First-principles data

compound & space group & case & theory & electron affinity [eV] \\
\hline
alpha-YSF & P4/nmm & (100) surface, 14.9 Å film & HSE06 & 3.6 \\